Relaxed structures from a DFT study of Pb on Sn's site in free-standing monolayer 1T-SnSe2

They can include metastable forms and reference structures, such as a clean host or a free molecule. Learned potentials proposed many of the starting structures, and made any amorphous part.

A slab (PbSe72Sn35, charge +2), relaxed in r2SCAN+rVV10:
108
Lattice="22.8928 0 0 -11.4464 19.8258 0 0 0 19" pbc="T T F"
Se 2.273 0.358 7.64
Se -8.065 18.071 7.699
Se 20.921 1.153 7.845
Se 11.253 17.398 7.816
Se 19.085 4.416 7.936
Se 17.171 7.713 7.942
Se 11.437 11.005 7.948
Se 15.272 11.023 7.925
Se 13.367 14.327 7.89
Se 7.557 17.594 7.948
Se 13.333 1.098 8.02
Se 17.152 1.102 7.951
Se 11.423 4.391 8.034
Se 15.251 4.401 7.965
Se -1.889 7.705 7.972
Se 9.524 7.688 8.017
Se 13.344 7.703 7.961
Se -3.81 11.037 7.967
Se 0.01 11.017 8.017
Se 3.805 10.992 8.031
Se 7.602 10.969 7.999
Se 1.888 14.317 8.032
Se 5.695 14.296 7.999
Se 9.477 14.256 7.955
Se -5.698 14.44 8.05
Se 3.769 17.617 7.999
Se 9.516 1.091 8.118
Se 0.111 4.371 8.063
Se 7.606 4.375 8.116
Se 1.931 7.676 8.075
Se 5.707 7.654 8.062
Se -1.917 14.352 8.072
Se -0.046 17.632 8.065
Se 5.741 1.081 8.238
Se 3.77 4.298 8.195
Se -3.9 17.634 8.188
Pb 11.396 19.711 9.346
Sn 13.223 16.509 9.418
Sn 17.169 3.307 9.526
Sn 20.974 3.31 9.503
Sn 15.262 6.611 9.529
Sn 19.066 6.613 9.528
Sn 13.356 9.914 9.517
Sn 17.162 9.91 9.52
Sn 11.419 13.199 9.507
Sn 15.257 13.216 9.486
Sn 9.433 16.457 9.534
Sn 7.593 19.807 9.506
Sn 15.257 -0.001 9.573
Sn 13.367 3.311 9.585
Sn 7.652 6.617 9.647
Sn 11.459 6.615 9.582
Sn -0.031 6.657 9.607
Sn -1.91 9.915 9.56
Sn 1.907 9.924 9.622
Sn 5.723 9.909 9.612
Sn 9.539 9.906 9.57
Sn -3.789 13.173 9.6
Sn 0.012 13.208 9.621
Sn 3.808 13.209 9.6
Sn 7.6 13.178 9.572
Sn 1.911 16.518 9.613
Sn 5.683 16.508 9.566
Sn 11.474 0.009 9.651
Sn 9.566 3.316 9.677
Sn 3.838 6.655 9.695
Sn -1.852 16.514 9.694
Sn 7.695 0.017 9.776
Sn 5.767 3.326 9.77
Sn 3.912 0.034 9.862
Sn 1.903 3.552 9.915
Sn -5.519 16.409 9.886
Se -7.707 15.515 11.03
Se 0.036 2.134 11.064
Se 15.293 2.206 11.139
Se 19.107 2.187 11.085
Se -1.911 5.488 11.123
Se 13.379 5.522 11.146
Se 17.182 5.506 11.106
Se -3.826 8.814 11.111
Se 11.467 8.835 11.134
Se 15.265 8.828 11.101
Se -5.75 12.134 11.111
Se 9.547 12.119 11.132
Se 13.359 12.151 11.076
Se 7.602 15.395 11.148
Se 11.444 15.418 11.081
Se -9.545 18.649 11.098
Se 5.728 18.723 11.131
Se 9.497 18.696 11.081
Se 11.484 2.211 11.219
Se 9.564 5.531 11.216
Se -0.027 8.831 11.18
Se 3.822 8.848 11.228
Se 7.641 8.825 11.189
Se -1.907 12.086 11.179
Se 1.909 12.114 11.199
Se 5.719 12.111 11.18
Se 0.037 15.401 11.229
Se 3.818 15.414 11.178
Se 1.931 18.721 11.193
Se 3.777 2.218 11.345
Se 7.668 2.221 11.333
Se 5.723 5.54 11.28
Se -3.707 15.322 11.348
Se -1.862 18.702 11.286
Se 1.885 5.667 11.36
Se -5.698 18.675 11.351

A slab (PbSe72Sn35, charge +2), relaxed in r2SCAN+rVV10:
108
Lattice="22.8928 0 0 -11.4464 19.8258 0 0 0 19" pbc="T T F"
Se 20.857 1.218 7.604
Se 11.484 17.454 7.603
Se 7.572 17.59 7.702
Se 17.095 1.135 7.79
Se 18.956 4.534 7.757
Se 13.404 14.15 7.756
Se 9.53 14.238 7.79
Se 13.313 1.105 7.922
Se 11.44 4.41 7.944
Se 15.218 4.431 7.887
Se 9.539 7.703 7.944
Se 13.354 7.711 7.929
Se 7.612 10.978 7.922
Se 11.445 10.965 7.887
Se 5.688 14.277 7.875
Se 3.761 17.614 7.875
Se 9.517 1.094 8.004
Se 2.109 1.219 7.987
Se 7.652 4.419 7.981
Se -1.874 7.692 8.025
Se 5.705 7.696 8.004
Se 17.168 7.748 7.957
Se -3.808 11.019 8.031
Se -0.007 10.995 8.035
Se 3.787 10.977 7.992
Se 15.293 10.995 7.957
Se -1.928 14.323 8.035
Se 1.873 14.299 7.974
Se -5.723 14.358 8.025
Se -0.047 17.617 7.991
Se 5.72 1.099 8.078
Se 0.103 4.285 8.116
Se 3.81 4.405 8.078
Se 1.903 7.66 8.073
Se -3.862 17.644 8.072
Se -7.684 17.774 8.115
Pb 11.375 19.784 9.02
Sn 20.775 3.42 9.186
Sn 13.349 16.282 9.186
Sn 9.488 16.479 9.244
Sn 7.568 19.805 9.244
Sn 17.116 3.313 9.404
Sn 7.606 13.198 9.445
Sn 11.427 13.168 9.404
Sn 5.693 16.505 9.394
Sn 3.786 19.815 9.445
Sn 13.352 3.305 9.504
Sn 11.454 6.614 9.525
Sn 15.251 6.617 9.508
Sn -3.841 6.657 9.531
Sn 9.538 9.912 9.504
Sn 13.355 9.9 9.507
Sn -7.602 13.172 9.53
Sn 3.799 13.207 9.529
Sn 1.89 16.513 9.529
Sn 7.659 0.018 9.648
Sn 11.445 -0.001 9.555
Sn 9.581 3.313 9.559
Sn 5.828 3.366 9.601
Sn 3.844 6.625 9.649
Sn 7.659 6.642 9.559
Sn -5.723 9.914 9.581
Sn -1.903 9.916 9.618
Sn 1.902 9.909 9.62
Sn 5.721 9.914 9.556
Sn -3.811 13.221 9.618
Sn -0.005 13.215 9.602
Sn -1.915 16.519 9.619
Sn 0.005 6.6 9.661
Sn -5.729 16.531 9.66
Sn 3.882 0.129 9.77
Sn 2.052 3.299 9.772
Se 9.539 18.725 10.765
Se 19.189 2.163 10.874
Se 7.665 15.463 10.944
Se 11.467 15.537 10.873
Se 5.778 18.734 10.944
Se 15.323 2.184 11.037
Se 17.18 5.459 11.048
Se 13.317 12.15 11.047
Se 9.552 12.179 11.037
Se 11.501 2.208 11.125
Se -1.944 5.374 11.064
Se 9.568 5.525 11.126
Se 13.374 5.503 11.091
Se 11.452 8.832 11.091
Se 15.247 8.804 11.117
Se 7.662 8.857 11.125
Se 5.741 12.144 11.093
Se 3.85 15.441 11.063
Se -7.765 15.456 11.063
Se 1.94 18.727 11.093
Se 7.715 2.236 11.185
Se 5.793 5.564 11.185
Se -3.824 8.789 11.17
Se -0.011 8.8 11.215
Se 3.826 8.828 11.192
Se -5.748 12.121 11.169
Se -1.91 12.115 11.196
Se 1.92 12.128 11.165
Se -3.831 15.418 11.214
Se 0.016 15.426 11.165
Se -1.888 18.727 11.191
Se 4.052 2.34 11.295
Se 1.9 5.495 11.27
Se -5.738 18.725 11.269
Se 0.516 1.682 11.397
Se -9.732 19.432 11.396

A slab (PbSe72Sn35, charge +2, net moment 2 μB), relaxed in r2SCAN+rVV10:
108
Lattice="22.8928 0 0 -11.4464 19.8258 0 0 0 19" pbc="T T F"
Se 20.746 1.23 7.524
Se 11.432 17.352 7.509
Se 18.927 4.552 7.724
Se 13.404 14.113 7.703
Se 7.543 17.574 7.706
Se 17.08 1.123 7.805
Se 9.508 14.23 7.796
Se 13.32 1.103 7.942
Se 2.221 1.287 7.881
Se 15.213 4.428 7.892
Se 13.355 7.708 7.928
Se 17.161 7.75 7.937
Se 7.612 10.982 7.942
Se 11.439 10.958 7.883
Se 15.294 10.982 7.928
Se 5.68 14.273 7.896
Se 3.756 17.61 7.896
Se 5.79 1.113 8.012
Se 9.553 1.102 7.995
Se 0.09 4.286 8.04
Se 7.684 4.438 7.964
Se 11.454 4.413 7.953
Se 3.856 4.46 8.02
Se -1.877 7.699 7.986
Se 1.91 7.673 8.044
Se 5.728 7.722 8.003
Se 9.547 7.711 7.953
Se -3.807 11.015 7.998
Se 0 10.998 8.016
Se 3.796 10.979 8.001
Se -5.715 14.348 7.968
Se -1.918 14.323 8.008
Se 1.877 14.3 7.979
Se -3.844 17.645 8.027
Se -0.037 17.624 7.993
Se -7.689 17.764 8.019
Pb 11.361 19.771 8.873
Sn 20.756 3.406 9.104
Sn 13.327 16.273 9.078
Sn 9.483 16.492 9.242
Sn 7.579 19.792 9.248
Sn 17.117 3.31 9.402
Sn 11.425 13.169 9.387
Sn 5.691 16.503 9.415
Sn 13.36 3.308 9.521
Sn 11.463 6.618 9.534
Sn 15.256 6.619 9.505
Sn -3.841 6.656 9.499
Sn 9.545 9.916 9.518
Sn 13.36 9.903 9.498
Sn -7.603 13.172 9.48
Sn 3.797 13.208 9.544
Sn 7.605 13.201 9.471
Sn 1.89 16.51 9.541
Sn 3.789 19.811 9.474
Sn 7.672 0.02 9.61
Sn 3.898 0.14 9.631
Sn 2.072 3.306 9.642
Sn 9.596 3.319 9.56
Sn 5.853 3.379 9.555
Sn 0.003 6.596 9.607
Sn 3.854 6.634 9.623
Sn 7.673 6.651 9.563
Sn -5.722 9.914 9.556
Sn -1.903 9.915 9.587
Sn 1.899 9.909 9.609
Sn 5.724 9.919 9.579
Sn -3.812 13.221 9.576
Sn -0.007 13.213 9.589
Sn -5.733 16.53 9.586
Sn -1.916 16.516 9.596
Sn 0.006 19.823 9.572
Se 11.492 15.543 10.836
Se 9.514 18.707 10.772
Se 19.203 2.176 10.853
Se -1.933 5.354 11.004
Se 17.188 5.464 11.038
Se 9.568 12.177 11.048
Se 13.327 12.158 11.023
Se -7.778 15.477 10.981
Se 7.671 15.459 10.957
Se 5.777 18.737 10.96
Se 11.501 2.21 11.137
Se 15.326 2.196 11.056
Se 9.575 5.527 11.132
Se 13.382 5.509 11.1
Se -3.818 8.787 11.14
Se 11.463 8.837 11.097
Se 15.255 8.811 11.106
Se 7.668 8.857 11.14
Se -5.749 12.132 11.13
Se 5.735 12.14 11.117
Se 3.843 15.437 11.083
Se 1.931 18.721 11.115
Se 7.716 2.237 11.161
Se 4.069 2.344 11.209
Se 1.892 5.455 11.209
Se 5.799 5.561 11.167
Se -0.015 8.785 11.184
Se 3.816 8.814 11.19
Se -1.919 12.113 11.167
Se 1.91 12.12 11.164
Se -3.849 15.423 11.168
Se 0.002 15.423 11.158
Se -5.776 18.733 11.192
Se -1.908 18.722 11.178
Se 0.648 1.699 11.491
Se -9.655 19.524 11.474

A slab (PbSe72Sn35), relaxed in r2SCAN+rVV10:
108
Lattice="22.8928 0 0 -11.4464 19.8258 0 0 0 19" pbc="T T F"
Se 1.979 1.142 7.894
Se 5.739 1.102 7.927
Se 9.544 1.099 7.926
Se 13.349 1.099 7.925
Se 17.154 1.103 7.925
Se 20.914 1.142 7.893
Se 0 4.414 7.922
Se 3.825 4.419 7.927
Se 7.632 4.407 7.923
Se 11.446 4.405 7.919
Se 15.26 4.407 7.923
Se 19.068 4.42 7.926
Se -1.908 7.718 7.934
Se 1.908 7.718 7.934
Se 5.724 7.716 7.928
Se 9.538 7.711 7.921
Se 13.355 7.712 7.922
Se 17.169 7.717 7.929
Se -3.812 11.016 7.94
Se 0 11.018 7.945
Se 3.812 11.016 7.94
Se 7.627 11.011 7.93
Se 11.447 11.013 7.927
Se 15.267 11.011 7.931
Se -5.718 14.314 7.936
Se -1.905 14.316 7.945
Se 1.905 14.316 7.945
Se 5.718 14.314 7.935
Se 9.533 14.303 7.93
Se 13.361 14.303 7.931
Se 11.447 17.539 7.896
Se -7.625 17.618 7.925
Se -3.809 17.619 7.933
Se 0 17.618 7.937
Se 3.809 17.619 7.932
Se 7.624 17.618 7.924
Pb 0 -0.001 9.497
Sn 3.834 0 9.502
Sn 7.64 0 9.506
Sn 11.446 0 9.507
Sn 15.253 0 9.504
Sn 19.059 0 9.5
Sn -1.917 3.32 9.499
Sn 1.917 3.32 9.5
Sn 5.727 3.307 9.504
Sn 9.54 3.305 9.498
Sn 13.353 3.305 9.498
Sn 17.166 3.307 9.502
Sn -3.82 6.616 9.506
Sn 0 6.613 9.506
Sn 3.82 6.616 9.506
Sn 7.633 6.609 9.5
Sn 11.447 6.609 9.495
Sn 15.26 6.609 9.5
Sn -5.723 9.913 9.511
Sn -1.908 9.915 9.519
Sn 1.908 9.915 9.519
Sn 5.723 9.913 9.51
Sn 9.539 9.911 9.502
Sn 13.354 9.911 9.503
Sn -7.626 13.209 9.51
Sn -3.814 13.216 9.519
Sn 0 13.217 9.526
Sn 3.814 13.216 9.519
Sn 7.626 13.209 9.509
Sn 11.447 13.212 9.509
Sn -9.529 16.505 9.504
Sn -5.719 16.519 9.508
Sn -1.906 16.52 9.517
Sn 1.906 16.52 9.517
Sn 5.719 16.519 9.506
Sn 9.529 16.505 9.503
Se 3.82 2.206 11.081
Se 7.636 2.205 11.079
Se 11.447 2.206 11.078
Se 15.258 2.205 11.078
Se 19.073 2.206 11.08
Se 0 2.283 11.104
Se -1.914 5.518 11.08
Se 1.914 5.518 11.081
Se 5.728 5.509 11.08
Se 9.541 5.508 11.074
Se 13.352 5.508 11.074
Se 17.165 5.509 11.08
Se -3.82 8.812 11.09
Se 0 8.81 11.092
Se 3.82 8.813 11.09
Se 7.634 8.809 11.081
Se 11.446 8.808 11.076
Se 15.259 8.809 11.082
Se -5.723 12.111 11.092
Se -1.909 12.115 11.1
Se 1.909 12.115 11.099
Se 5.723 12.111 11.091
Se 9.539 12.11 11.083
Se 13.354 12.11 11.084
Se -7.623 15.41 11.084
Se -3.816 15.421 11.092
Se 0 15.422 11.098
Se 3.816 15.421 11.092
Se 7.623 15.41 11.083
Se 11.446 15.416 11.084
Se -9.469 18.685 11.107
Se -5.71 18.724 11.082
Se -1.904 18.727 11.088
Se 1.904 18.728 11.087
Se 5.71 18.724 11.08
Se 9.469 18.685 11.105

A slab (PbSe72Sn35, charge +1, net moment 1 μB), relaxed in r2SCAN+rVV10:
108
Lattice="22.8928 0 0 -11.4464 19.8258 0 0 0 19" pbc="T T F"
Se 20.755 1.25 7.569
Se 11.46 17.351 7.568
Se 7.544 17.574 7.703
Se 17.073 1.132 7.83
Se 18.937 4.557 7.796
Se 13.414 14.121 7.793
Se 9.516 14.22 7.83
Se 5.67 14.264 7.906
Se 3.741 17.605 7.905
Se 13.302 1.111 7.985
Se 2.248 1.299 7.961
Se 11.441 4.414 8.033
Se 15.211 4.433 7.957
Se 9.542 7.702 8.034
Se 13.352 7.709 8.012
Se 17.161 7.752 8.023
Se 3.786 10.968 8.046
Se 7.612 10.965 7.987
Se 11.444 10.956 7.957
Se 15.294 10.985 8.021
Se 1.862 14.291 8.018
Se -0.054 17.621 8.043
Se 5.77 1.104 8.131
Se 9.533 1.104 8.076
Se 0.105 4.291 8.129
Se 3.841 4.447 8.134
Se 7.669 4.429 8.065
Se -1.877 7.699 8.067
Se 1.908 7.67 8.12
Se 5.721 7.705 8.079
Se -3.812 11.016 8.088
Se -0.009 10.992 8.087
Se -5.717 14.35 8.064
Se -1.931 14.321 8.084
Se -3.849 17.644 8.115
Se -7.678 17.772 8.125
Pb 11.397 19.797 8.981
Sn 20.77 3.388 9.17
Sn 13.319 16.293 9.167
Sn 9.492 16.501 9.251
Sn 7.59 19.797 9.252
Sn 5.697 16.507 9.409
Sn 17.122 3.3 9.455
Sn 7.605 13.203 9.483
Sn 11.419 13.179 9.454
Sn 3.79 19.811 9.483
Sn 11.447 -0.001 9.617
Sn 9.585 3.313 9.648
Sn 13.358 3.302 9.581
Sn -3.836 6.643 9.578
Sn 7.661 6.645 9.65
Sn 11.458 6.615 9.616
Sn 15.256 6.614 9.582
Sn -5.725 9.912 9.643
Sn 5.722 9.914 9.621
Sn 9.538 9.918 9.583
Sn 13.356 9.906 9.581
Sn -7.611 13.183 9.575
Sn -0.01 13.212 9.649
Sn 3.799 13.207 9.567
Sn 1.89 16.512 9.566
Sn 7.658 0.021 9.707
Sn 5.832 3.368 9.665
Sn 0.007 6.581 9.686
Sn 3.847 6.622 9.711
Sn -1.904 9.908 9.667
Sn 1.899 9.902 9.671
Sn -3.818 13.223 9.665
Sn -5.744 16.542 9.681
Sn -1.922 16.52 9.667
Sn 3.867 0.145 9.78
Sn 2.059 3.276 9.781
Se 9.482 18.691 10.789
Se 19.187 2.165 10.894
Se 11.468 15.534 10.892
Se 7.661 15.458 10.957
Se 5.771 18.732 10.957
Se 15.324 2.182 11.094
Se -1.936 5.348 11.079
Se 17.183 5.452 11.104
Se 5.736 12.147 11.139
Se 9.552 12.181 11.095
Se 13.314 12.156 11.102
Se 3.851 15.442 11.091
Se -7.782 15.476 11.075
Se 1.94 18.72 11.137
Se 11.509 2.202 11.201
Se 9.575 5.528 11.215
Se 13.382 5.501 11.171
Se -3.821 8.78 11.22
Se 3.822 8.828 11.25
Se 11.455 8.839 11.171
Se 15.25 8.805 11.187
Se 7.662 8.867 11.204
Se -5.754 12.128 11.218
Se -1.915 12.113 11.241
Se 1.919 12.127 11.208
Se 0.014 15.426 11.206
Se -1.89 18.722 11.245
Se 7.723 2.239 11.259
Se 4.069 2.349 11.332
Se 1.894 5.478 11.298
Se 5.801 5.568 11.261
Se -0.014 8.787 11.255
Se -3.845 15.422 11.251
Se -5.754 18.726 11.294
Se 0.546 1.69 11.432
Se -9.709 19.452 11.429

A slab (PbSe72Sn35, charge +1, net moment 1 μB), relaxed in r2SCAN+rVV10:
108
Lattice="22.8928 0 0 -11.4464 19.8258 0 0 0 19" pbc="T T F"
Se 1.959 1.126 7.86
Se 5.739 1.097 7.876
Se 9.556 1.09 7.888
Se 13.364 1.089 7.92
Se 17.16 1.097 7.946
Se 20.898 1.128 7.902
Se -0.014 4.407 7.889
Se 3.823 4.421 7.871
Se 7.636 4.41 7.87
Se 11.456 4.402 7.885
Se 15.269 4.404 7.914
Se 19.06 4.412 7.917
Se -1.916 7.718 7.91
Se 1.907 7.726 7.899
Se 5.725 7.732 7.889
Se 9.54 7.724 7.891
Se 13.361 7.717 7.903
Se 17.168 7.717 7.912
Se -3.815 11.017 7.924
Se -0.001 11.024 7.933
Se 3.812 11.03 7.933
Se 7.629 11.03 7.928
Se 11.447 11.025 7.926
Se 15.263 11.014 7.919
Se -5.723 14.31 7.921
Se -1.9 14.313 7.937
Se 13.35 14.302 7.933
Se 11.43 17.523 7.91
Se -7.638 17.608 7.903
Se -3.804 17.612 7.906
Se 0.011 17.608 7.933
Se 1.907 14.318 7.956
Se 5.721 14.321 7.962
Se 9.533 14.311 7.957
Se 3.816 17.616 7.959
Se 7.625 17.616 7.965
Sn 1.922 3.32 9.444
Sn 5.73 3.308 9.448
Sn 9.539 3.304 9.449
Pb 0.001 -0.001 9.503
Sn 3.839 0.004 9.456
Sn 7.641 0.004 9.463
Sn 11.446 0 9.493
Sn -1.919 3.321 9.489
Sn 13.352 3.303 9.479
Sn 17.164 3.306 9.518
Sn -3.822 6.618 9.493
Sn 0.001 6.613 9.464
Sn 3.825 6.615 9.459
Sn 7.631 6.608 9.455
Sn 11.446 6.608 9.457
Sn 15.262 6.611 9.489
Sn -5.723 9.913 9.499
Sn -1.911 9.915 9.501
Sn 1.91 9.915 9.504
Sn 5.723 9.913 9.497
Sn 9.536 9.911 9.492
Sn 13.357 9.912 9.497
Sn -7.624 13.208 9.506
Sn -3.815 13.215 9.506
Sn 0.001 13.218 9.537
Sn 3.815 13.217 9.538
Sn 7.621 13.211 9.537
Sn 11.445 13.213 9.535
Sn -9.527 16.504 9.512
Sn -5.717 16.521 9.477
Sn -1.905 16.523 9.51
Sn 1.907 16.521 9.54
Sn 5.715 16.518 9.545
Sn 3.805 19.822 9.528
Sn 7.608 19.822 9.542
Sn 9.522 16.506 9.553
Se 3.822 2.211 11.031
Se 7.632 2.21 11.032
Se 1.914 5.515 11.041
Se 5.726 5.504 11.031
Se 9.539 5.507 11.036
Se -5.711 18.729 11.049
Se 11.436 2.217 11.056
Se 15.249 2.214 11.086
Se 19.083 2.219 11.094
Se 0.017 2.304 11.09
Se -1.903 5.525 11.066
Se 13.346 5.511 11.056
Se 17.168 5.516 11.076
Se -3.817 8.812 11.079
Se -0.001 8.802 11.071
Se 3.818 8.797 11.068
Se 7.633 8.795 11.061
Se 11.446 8.801 11.062
Se 15.261 8.809 11.072
Se -5.72 12.11 11.085
Se -1.914 12.11 11.093
Se 1.906 12.104 11.104
Se 5.72 12.094 11.105
Se 9.538 12.1 11.098
Se 13.362 12.108 11.088
Se -7.612 15.414 11.081
Se -3.822 15.423 11.079
Se -0.01 15.425 11.106
Se 3.809 15.416 11.121
Se 7.621 15.405 11.125
Se 11.458 15.42 11.11
Se -9.449 18.698 11.1
Se -1.916 18.737 11.069
Se 1.89 18.736 11.101
Se 5.705 18.727 11.118
Se 9.485 18.699 11.14

A slab (PbSe72Sn35, charge +2), relaxed in HSE06:
108
Lattice="22.9362 0 0 -11.4681 19.8634 0 0 0 19" pbc="T T F"
Se 2.277 0.326 7.638
Se -8.108 18.084 7.666
Se 11.257 17.434 7.799
Se 20.969 1.159 7.853
Se 15.3 11.039 7.935
Se 13.387 14.343 7.88
Se 13.355 1.103 8.033
Se 17.181 1.107 7.963
Se 11.441 4.401 8.046
Se 15.277 4.412 7.981
Se 19.119 4.429 7.952
Se -1.899 7.729 7.992
Se 9.537 7.703 8.029
Se 13.367 7.716 7.975
Se 17.2 7.728 7.96
Se 0.008 11.042 8.036
Se 3.809 11.018 8.049
Se 7.612 10.991 8.011
Se 11.454 11.02 7.955
Se -3.818 11.054 7.982
Se 1.889 14.348 8.048
Se 5.701 14.327 8.011
Se 9.488 14.28 7.955
Se 7.562 17.632 7.953
Se 3.772 17.655 8.013
Se 9.528 1.094 8.126
Se 0.104 4.407 8.084
Se 7.612 4.387 8.125
Se 1.931 7.699 8.098
Se 5.712 7.676 8.079
Se -1.922 14.38 8.087
Se -5.699 14.455 8.057
Se -0.048 17.668 8.078
Se 5.736 1.082 8.24
Se 3.764 4.316 8.213
Se -3.912 17.662 8.197
Pb 11.408 19.734 9.32
Sn 13.243 16.541 9.371
Sn -1.921 3.325 9.5
Sn 17.199 3.317 9.526
Sn 15.288 6.625 9.532
Sn 19.098 6.629 9.533
Sn 13.378 9.934 9.513
Sn 17.192 9.93 9.522
Sn 11.437 13.224 9.491
Sn 15.285 13.242 9.47
Sn 9.447 16.487 9.515
Sn 7.602 19.847 9.499
Sn 11.49 0.012 9.648
Sn 15.281 0.003 9.572
Sn 13.388 3.319 9.584
Sn 7.662 6.633 9.645
Sn 11.476 6.629 9.581
Sn -0.04 6.684 9.613
Sn -1.918 9.939 9.564
Sn 5.732 9.935 9.613
Sn 9.553 9.927 9.567
Sn 1.908 9.952 9.627
Sn -3.799 13.194 9.596
Sn 0.01 13.237 9.623
Sn 3.814 13.24 9.601
Sn 7.612 13.206 9.565
Sn 5.691 16.544 9.563
Sn 1.912 16.554 9.613
Sn 9.578 3.324 9.67
Sn 3.843 6.681 9.701
Sn -1.857 16.547 9.691
Sn 7.698 0.018 9.765
Sn 5.77 3.335 9.763
Sn 3.903 0.048 9.852
Sn 1.901 3.588 9.927
Sn -5.523 16.433 9.882
Se 0.048 2.13 11.024
Se 13.382 12.182 11.049
Se 11.47 15.455 11.039
Se -7.727 15.556 10.985
Se 9.517 18.733 11.048
Se 15.319 2.213 11.123
Se 19.146 2.192 11.064
Se -1.918 5.503 11.114
Se 13.398 5.533 11.131
Se 17.21 5.518 11.094
Se -3.838 8.834 11.101
Se 15.288 8.848 11.087
Se 11.485 8.854 11.117
Se 9.565 12.146 11.11
Se -5.766 12.162 11.093
Se 7.62 15.43 11.125
Se -9.573 18.68 11.054
Se 5.736 18.763 11.114
Se 11.497 2.217 11.201
Se 9.576 5.541 11.198
Se 7.652 8.844 11.174
Se -0.03 8.858 11.173
Se 3.828 8.876 11.22
Se -1.914 12.116 11.167
Se 1.912 12.145 11.188
Se 5.731 12.142 11.165
Se 0.035 15.436 11.215
Se 3.825 15.449 11.164
Se 1.928 18.761 11.178
Se 3.781 2.228 11.327
Se 7.674 2.226 11.307
Se 5.729 5.552 11.263
Se -3.712 15.353 11.335
Se -5.725 18.714 11.318
Se -1.878 18.74 11.265
Se 1.887 5.698 11.362

A slab (PbSe72Sn35, charge +2), relaxed in HSE06:
108
Lattice="22.9362 0 0 -11.4681 19.8634 0 0 0 19" pbc="T T F"
Se 11.491 17.437 7.527
Se 20.941 1.215 7.613
Se 19.003 4.531 7.745
Se 13.431 14.136 7.699
Se 7.585 17.621 7.676
Se 17.138 1.135 7.764
Se 11.46 10.966 7.849
Se 9.543 14.254 7.759
Se 13.339 1.1 7.898
Se 11.454 4.409 7.921
Se 15.248 4.431 7.861
Se 9.546 7.706 7.923
Se 13.375 7.711 7.899
Se 17.203 7.75 7.933
Se 7.62 10.992 7.901
Se 15.324 10.998 7.922
Se 5.697 14.304 7.856
Se 3.766 17.645 7.854
Se 9.529 1.09 7.99
Se 2.085 1.262 7.993
Se 7.652 4.42 7.975
Se -1.881 7.708 8.018
Se 5.706 7.702 7.998
Se -3.816 11.039 8.009
Se -0.007 11.017 8.023
Se 3.791 10.999 7.979
Se 1.874 14.326 7.958
Se -5.736 14.384 7.999
Se -1.935 14.352 8.019
Se -0.055 17.648 7.975
Se 5.725 1.099 8.075
Se 0.1 4.313 8.134
Se 3.794 4.4 8.105
Se 1.901 7.676 8.075
Se -3.886 17.675 8.064
Se -7.741 17.827 8.126
Pb 11.44 19.729 8.922
Sn 13.378 16.259 9.111
Sn 20.821 3.432 9.182
Sn 9.499 16.502 9.195
Sn 7.594 19.846 9.204
Sn 11.444 13.172 9.344
Sn 17.152 3.316 9.368
Sn 7.617 13.217 9.408
Sn 5.702 16.536 9.358
Sn 3.797 19.85 9.405
Sn 9.596 3.313 9.529
Sn 13.376 3.305 9.463
Sn 11.471 6.617 9.485
Sn 15.278 6.621 9.466
Sn -3.849 6.669 9.506
Sn 7.668 6.651 9.535
Sn 5.728 9.93 9.527
Sn 9.551 9.92 9.464
Sn 13.378 9.905 9.459
Sn 17.204 9.921 9.54
Sn -7.606 13.173 9.483
Sn 3.804 13.232 9.499
Sn 1.891 16.544 9.497
Sn -0.003 19.859 9.522
Sn 7.667 0.016 9.626
Sn 5.835 3.375 9.596
Sn 3.845 6.639 9.641
Sn -1.911 9.937 9.589
Sn 1.903 9.93 9.597
Sn -3.821 13.243 9.582
Sn -0.008 13.24 9.574
Sn -1.925 16.548 9.592
Sn -5.75 16.556 9.637
Sn -0.003 6.621 9.653
Sn 3.887 0.166 9.76
Sn 2.031 3.319 9.812
Se 9.584 18.777 10.688
Se 19.214 2.17 10.83
Se 11.502 15.567 10.796
Se 7.688 15.492 10.889
Se 5.794 18.769 10.888
Se 15.349 2.185 10.983
Se -1.962 5.4 11.04
Se 13.397 5.507 11.035
Se 17.206 5.468 10.998
Se 11.473 8.842 11.033
Se 5.754 12.169 11.046
Se 9.575 12.197 10.978
Se 13.338 12.165 10.977
Se -7.782 15.446 10.996
Se 3.859 15.471 11.015
Se 1.945 18.761 11.042
Se 7.734 2.235 11.15
Se 11.524 2.208 11.075
Se 9.588 5.531 11.079
Se -3.838 8.808 11.124
Se 15.271 8.815 11.058
Se 7.677 8.874 11.079
Se -5.759 12.13 11.115
Se 1.923 12.155 11.124
Se 0.013 15.456 11.121
Se -1.897 18.759 11.148
Se 5.805 5.58 11.159
Se -0.018 8.831 11.18
Se 3.836 8.855 11.157
Se -1.919 12.141 11.15
Se -3.845 15.442 11.169
Se -5.77 18.757 11.231
Se 4.072 2.348 11.288
Se 1.905 5.539 11.264
Se -9.842 19.554 11.309
Se 0.547 1.784 11.473
